Simulation summary

Calculations on the reaction SiF4* → SiF3* + F* on Si-terminated MnP-type RhSi(011) (axes b < a < c) precovered with 15.2 Si per nm² (periodic surface cell of 1.58 square nanometres) with RPBE//rev-vdW-DF2 (remark: it binds differently on the clean surface) yield a change in apparent activation energy relative to the clean surface, both measured from the gas phase of -0.04 eV.

With r²SCAN+rVV10, we obtain for a C atom (bonded to 3 H and N; one of 4 alike) of intact adsorbed Hf(NEtMe)4 on uncovered (111) face of aluminum (0.69 nm⁻² coverage) a shortest C–H bond length of 1.09 Å, a longest C-H bond distance of 1.10 Å, a bond distance R(C–N) of 1.48 Å and a vertical distance above the highest heavy atom of the adsorbate-free surface of 3.2 Å.

Calculations on Re on Cu's site in amorphous Cu50Ta50 (mean over sites) with PBEsol on r²SCAN geometries (remark: not checked against measurements; a learned potential made the glass; only 2 sites gave a value; sites were chosen for an easy hop of the host's atom) yield a binding energy with an adjacent copper vacancy, positive when binding is favorable of 0.04 eV and a migration energy for exchange with a neighbouring Cu vacancy of 0.74 eV.

Calculations on splitting of SiH(CH3)3* into co-products SiH(CH3)2* and CH3* on the (111) face of copper with optB88-vdW//rev-vdW-DF2 (remark: the same calculation in rev-vdW-DF2 missed its lab check; a lower path, on which other bonds change too, may exist; only an estimate, as no saddle converged) yield an activation barrier relative to the adsorbed reactant of 1.30 eV and an E_TS − E(gas-phase reactant) of 0.67 eV.

Calculations on CH3CH(CH3)OH(ads) → CH3CH(CH3)O(ads) + H(ads) on the Co(0001) surface with optB88-vdW//rev-vdW-DF2 (remark: the same calculation in rev-vdW-DF2 missed its lab check) yield an activation barrier relative to the adsorbed reactant of 0.78 eV and an E_TS − E(gas-phase reactant) of 0.00 eV.

With rev-vdW-DF2 on r²SCAN+rVV10 geometries, we obtain for Au single atom on pristine 1T-phase ZrS2 monolayer, free-standing (remark: not checked against measurements) a penetration barrier through the sheet from the most stable site of 2.03 eV.

Calculations on the aqueous equilibrium [Zr(OH)2(H2O)6]²⁺ + C9H7NO ⇌ [Zr(C9H6NO)(OH)(H2O)4]²⁺ + 3 H2O (ligand, in any protonation state: 8-hydroxyquinolinate) with r²SCAN-D4/SMD//B3LYP-D4 with 12 explicit outer waters (remark: not checked against measurements, and ωB97M-V/SMD's mean absolute error on binding constants is 2.5 log units) yield a log10(K_eq) at T = 25 °C of 6.6.

With r2SCAN meta-GGA, we obtain for Ga on As's site next to a vacancy of As in zinc-blende GaAs in F-43m (charge +1) (remark: such values missed their lab check; one k-point can split like atoms by about 0.3 eV) an initial-state As 3d BE shift vs. pristine bulk (one atom, 6.5 Å from defect center) of 0.33 eV.

Calculations on the protolytic equilibrium [Sn(C6H4O2)(H2O)2] ⇌ H⁺ + [Sn(C6H4O2)(OH)]⁻ + H2O in aqueous medium (ligand, in any protonation state: catecholate) with DLPNO-CCSD(T)/CBS//B3LYP-D4 plus ωB97M-V/SMD solvation with no outer waters and a literature proton hydration energy (remark: the same calculation in ωB97M-V/SMD missed its lab check; the method's mean absolute error on like measurements is 4.4 log units) yield a pK_a at 25 °C of 5.3.

Calculations on the band of the symmetric N-C stretch of CH3 bonded to N (mixed with the rock of CH3 bonded to N; the higher in wavenumber of 2 such; one mode per cell) at the reacting site after the step SiMe2(NMe2)2 → SiMe2(NMe2)* + NMe2* on bare (0001) surface of α-Al2O3 (slab model with a cell area of 1.4 nm²) with r²SCAN+rVV10 (remark: not checked against measurements; other bonds also changed, which the equation doesn't show; the product may have lower forms) yield a per-cell infrared absorption intensity for light polarized normal to the surface of 51 km/mol.

With ωB97M-V/SMD//B3LYP-D4, we obtain for the second intermediate in the aqueous cleavage of the B-N bond of B(NH2)2-NHB(NH2)2 (a cluster model of boron nitride) by OH⁻ (3 further explicit waters, etchant at 1 mol/L, associative path; at this point: adduct) a Wiberg index of the scissile B–N bond to the leaving group of 0.57, an IAO charge on the central B atom of 0.77 e, an IAO charge on the leaving N of -0.72 e and a Wiberg bond index of the newly formed B–O bond of 0.82.

With r2SCAN meta-GGA, we obtain for interstitial Mn at the Frank partial of interstitial type in Si in Fd-3m (Burgers vector 1/3⟨111⟩, line along ⟨110⟩, fault plane (111), core structure: 5/7 ring, with every atom fourfold, one defect per 15.4 Å of line) a nearest-neighbor distance of Mn at the dislocation core, charge state +1 of 2.37 Å, a net atomic charge of Mn at the dislocation core from Löwdin population analysis, charge state +1 of 0.88 e, a Hirshfeld μ(Mn), core site, charge state +1 of 3.59 μB, a core-centre distance of the minimum-energy site, charge +1 of 2.3 Å and a percentage excess in Voronoi volume, in the pristine core, at its preferred site in charge state +1 of 5.1 %.

With r²SCAN on r²SCAN+rVV10 geometries, we obtain for a surface Zn atom (bonded to 3 O, and to Cl of the adsorbate; 1.4 Å below the adsorbate-free surface's top heavy atom) beside reacted Cl2 (split into Cl (on Zn) and Cl (on O and Zn)) on hydroxylated wurtzite ZnO(0001), with 5.6 bridging OH per nm² (coverage 0.92 per nm²) (remark: the slab has an unscreened polarization field; other products may be lower) a ground-state partial charge on Zn from Bader analysis of 1.25 e and a final-state partial charge on Zn from Bader analysis, including the charge of the core hole of 1.81 e.

With PBEsol on HSE06 geometries, we obtain for the Ru_Ga defect in GaN (net charge -1, S = 2 spin state, roughly Cs-symmetric) (remark: the ground state is unsure) a combined contribution of all gallium atoms to the net spin magnetisation of 0.27 electrons, a combined contribution of all nitrogen atoms to the net spin magnetisation of 0.96 electrons and a combined contribution of all ruthenium atoms to the net spin magnetisation of 2.77 electrons.

With HSE06-D3(BJ)//r²SCAN+rVV10 with a ωB97M-V cluster correction, we obtain for the etch step (*N)2Si(OH)2 + H2O(g) → (*N)Si(OH)3 + *NH (H2O breaking the Si-N back bond; once the site has reacted with 1 H2O; the site also has a dative bond to *NH2) on (0001) surface of β-Si3N4 terminated by OH (6.0 nm⁻²) and NH (6.0 nm⁻²) (lateral cell size: 1.50 nm²) (remark: r2SCAN+rVV10 missed its lab check on barriers; a higher saddle may lie on the way; includes the relief of any strain from the step before; the surface is metastable, as it has a lower form) an activation energy from the adsorbed state of 1.29 eV and a transition-state energy relative to the separated reactants of 0.58 eV.

With r2SCAN meta-GGA, we obtain for Co at the Mo/TaN coincidence phase boundary, (110) plane of Mo against the N-terminated (0001) plane of WC-type TaN (one impurity atom per 1.05 nm², near-coincidence match of 15:14 surface cells, in-plane rotation 0.4°, misfit accommodated by straining TaN 1.4% and -0.7%) (remark: this method missed its lab check; an idealized interface, with no sites tried inside the TaN; the fracture surfaces are metastable) a solute-induced change in the work of separation per solute atom in the Rice-Wang model, solute on the TaN side after fracture (negative = embrittling) of -0.54 eV and a change in ideal work of separation per unit area on solute segregation, solute remaining on the TaN surface of -0.08 J m⁻².

Calculations on fluorine diffusion along the CSL heterointerface of W(110) and N-terminated TiN(111) (14:13 lattice match, 0.8° rotation, strains of 0.8% and -2.2% in TiN) with RPBE (remark: the same calculation in r2SCAN missed its lab check; an idealized interface; metastable, as the host can rebuild around the defect) yield an interstitial F E_m ∥ [-111] of 1.72 eV and an interstitial F E_m ∥ [1-12] of 1.72 eV.

Calculations on Pd in place of one Mo atom 2.4 Å below the Si-terminated Mo3Si(110) surface with BEEF-vdW on rescaled rev-vdW-DF2 geometries (remark: the same calculation in rev-vdW-DF2 missed its lab check on pure metals) yield an energy to replace one molybdenum atom with palladium using the elemental solids as reservoirs of 0.98 eV and an energy of segregation from the corresponding site 4.1 Å deep to this site (negative if favorable) of -0.36 eV.

With r²SCAN ΔSCF on r²SCAN+rVV10 geometries, we obtain for a surface Hf atom (bonded to 7 O; 1.2 Å below the adsorbate-free surface's top heavy atom) beside reacted F2 (split into 2 × F (on Hf)) on clean monoclinic HfO2(001) surface (0.95 nm⁻² coverage) (remark: its lab check passed, but had no case like this; the surface is metastable, as it has a lower form; its calibration, in a metal, may not carry over; other products may be lower; less sure for a transition metal in a compound) a Hf 4f7/2 core ionization energy (relative to the vacuum level of the surface with no adsorbate, calibrated using one experimental peak) of 21.99 eV.

With DFT (PBEsol), we obtain for the band of the O-H stretch of OH bonded to Hf (one mode per cell) at the reacting site after the step O-HfI3* + H2O → O-HfI2(OH)* + HI (earlier: HfI4 binds at O-H and loses I as HI) on (101)-oriented alpha-cristobalite SiO2 with 4.9 Q3 Si-OH surface sites per nm² (slab model with a cell area of 1.6 nm²) (remark: such values missed their lab check in r2SCAN+rVV10; the product may have lower forms) a harmonic frequency of 3701 cm⁻¹.

With HSE06 on r²SCAN geometries, we obtain for an H atom (neighbours Zn at 1.66 Å (which has 3 O), In at 1.86 Å (5 O), Zn at 2.08 Å (3 O); nearest O at 2.43 and 2.50 Å) at an O vacancy holding two H (charge 0; as two H on metals; the missing O was bonded to 4 Zn; nearest metals Zn at 1.9 Å, Zn at 1.9 Å, Zn at 1.9 Å, Zn at 2.2 Å and Ga at 3.5 Å) in amorphous InGaZnO_x (In/Ga/Zn molar ratio 5/1/6) (remark: such values missed their lab check, which had only other elements; a learned potential made the glass) a C_Q (e²qQ/h) of ²H of 0.075 MHz and a quadrupole asymmetry parameter η of 0.25.

Calculations on SiHI2 adsorbed on Ni/Si-terminated NiSi(111) precovered with 0.6 iPr-dad per nm² (1.54 nm² cell, iPr-dad: 1,4-diisopropyl-1,4-diazabutadiene) with rev-vdW-DF2 yield a shortest adsorbate-surface Si-Si bond length of 2.35 Å, a longest I-Si bond length in the adsorbate of 2.50 Å and a d(Si–H) in the adsorbate of 1.50 Å.

Calculations on an O atom (neighbours Ga at 1.85 Å (which has 5 O), Ga at 1.89 Å (5 O), Zn at 2.18 Å (4 O); 2.87 Å from the defect) at an O vacancy holding one H (charge -1; as H on metal; the missing O was bonded to 1 In, 1 Ga and 1 Zn; nearest metals In at 1.8 Å, Zn at 2.1 Å, Ga at 2.3 Å, In at 3.2 Å and In at 3.3 Å) in amorphous In-Ga-Zn oxide (In:Ga:Zn = 2:3:1) with LAK on r²SCAN geometries (remark: such values missed their lab check; a learned potential made the glass; it may ionize in a larger cell; metals trap two of the electrons, and in HSE06 such forms are almost never as stable as charge +1; includes a lasting rearrangement of the glass) yield a C_Q(¹⁷O) of 5.75 MHz and a quadrupole asymmetry parameter η of 0.56.

With HSE06 on r²SCAN geometries, we obtain for a Zn atom (bonded to 4 O; 2.52 Å from the defect) at interstitial H (charge -1; as a hydroxyl; nearest metals Zn at 2.5 Å, In at 2.6 Å, In at 2.9 Å, In at 2.9 Å and In at 3.0 Å) in In-Zn-O in the amorphous phase (In:Zn at. ratio 5:1) (remark: such values missed their lab check; a learned potential made the glass; it may ionize in a larger cell; metals trap two of the electrons, and in HSE06 such forms are almost never as stable as charge +1) a ⁶⁷Zn quadrupolar coupling constant C_Q of 41.7 MHz.

Calculations on an O atom (neighbours Ga at 1.84 Å (which has 4 O), In at 2.08 Å (6 O), In at 2.17 Å (6 O)) in amorphous InGaZnO_x (In/Ga/Zn molar ratio 2/1/3) (defect-free, melt-quenched sample 6, broadened by 1 eV, energy scale aligned to the experimental peak of ZnO) with r²SCAN with a full core hole (remark: such values missed their lab check; a learned potential made the glass) yield an E_onset (O K-edge, σ = 0.25 Mb) of 532.01 eV, a centroid energy of the O K-edge absorption spectrum between 528 and 548 eV of 538.57 eV, an O K-edge XANES peak energy (peak 1 of 3) of 534.0 eV, an energy of the 2nd of 3 peaks in the O K-edge XANES of 538.0 eV and an O K-edge XANES peak position (peak 3 of 3) of 543.3 eV.

Calculations on the HCOOH* → HCO* + OH* step on acac-precovered Ru(0001) (2.5 acac nm⁻²) (1.59 nm² cell, acac: acetylacetonate) with rev-vdW-DF2 (remark: not checked against measurements; an adsorbed state may be short-lived) yield a reaction energy relative to isolated adsorbed species, without coadsorbate interactions of -0.77 eV.

Calculations on C on Si's site near the interface of SiO2 on 4H-SiC(11-20) (6.8 Å into the 4H-SiC from interface 1, at a site bonded to 4 C) with HISS (remark: one site in one model; shallow levels aren't counted) yield a thermodynamically stable charge state over the entire 4H-SiC band gap of 0.00 e.

With rev-vdW-DF2, we obtain for the reaction Hf(NH3)I4* → Hf(NH3)I3* + I* on Hf/N-terminated HfN(100) (remark: this method missed its lab check) an activation barrier relative to the adsorbed reactant of 0.49 eV.

With r²SCAN+rVV10, we obtain for a free-standing (101) film of 8 cation layers cut from polar orthorhombic (Pca21) Hf0.5Zr0.5O2 (polar axis c, Hf and Zr in alternate planes, with 1 × (3 O replaced by 2 N) on each face per 37 Å² cell, faces named by its polarization as cut) (remark: not checked against measurements; the film left that phase as it relaxed, and what it became depends on the search) a cation layer 1 effective coordination number (layers numbered from the +P face) of 4.7, a cation layer 2 effective coordination number (layers numbered from the +P face) of 6.1, a cation layer 3 effective coordination number (layers numbered from the +P face) of 6.2, a cation layer 4 effective coordination number (layers numbered from the +P face) of 5.9, a cation layer 5 effective coordination number (layers numbered from the +P face) of 5.9 and a cation layer 6 effective coordination number (layers numbered from the +P face) of 6.3.

With r²SCAN-D4//ωB97X-D3(BJ), we obtain for Ta(OH)F4 + H2O → Ta(OH)2F3 + HF (gas-phase protonolysis) (remark: the same calculation in ωB97M-V missed its lab check on transition metals' reaction enthalpies) a reaction enthalpy ΔH_r (298 K) of 34.6 kJ mol⁻¹.

Calculations on Cl substituting for Si at the coincidence interface of C54 TiSi2(001) with bcc Ta(110) (interface of 6:15 surface cells with one solute atom in each 1.18 nm², lattices rotated 10.7° relative to each other, Ta strain components 1.6% and 0.2%, shortest cell edge a and longest c) with DFT (PBEsol) (remark: the same calculation in r2SCAN missed its lab check; an idealized interface, with no sites tried inside the Ta; the conductor would break within itself first) yield a ΔW_sep per solute atom (Rice-Wang), solute on the Ta fracture surface, negative for embrittlement of -2.94 eV.

Calculations on the reaction Pt(CH3)3(Cp)* → Pt(CH3)2(Cp)* + CH3* on Si-terminated PtSi(011) (axes b < a < c) precovered with 17.7 Pt per nm² (periodic surface cell of 1.58 square nanometres) with optB88-vdW//rev-vdW-DF2 (remark: the same calculation in rev-vdW-DF2 missed its lab check on clean surfaces' barriers; an adsorbed state may be short-lived; the barrier may be far too high, as the path may not begin at the reactant's lowest pose) yield an activation barrier relative to the adsorbed reactant of 1.00 eV.